DFT results

An isolated 1.12 nm thick (110) slab of W in Im-3m, No. 229 (5 atomic planes, ordered array of 7 Cl adatoms per nm² on the upper surface) was studied in PBEsol on rescaled r²SCAN geometries (remark: not checked against measurements; the adsorbed atoms are so close that they probably repel and overlap), where its adsorption energy per Cl atom (against ½ Cl2, negative if bound, without zero-point energy) equals -2.66 eV.

An isolated 0.66 nm thick (112) slab of NbP in I4<sub>1</sub>md, No. 109 (6-atomic-layer slab, asymmetric termination, ordered Cl adsorption on the Nb-terminated top side at a coverage of 3.4 × 10¹⁴ atoms/cm²) was studied in RPBE on rescaled r²SCAN geometries (remark: not checked against measurements), where its adsorption energy per Cl atom (against ½ Cl2, negative if bound, without zero-point energy) equals -2.87 eV.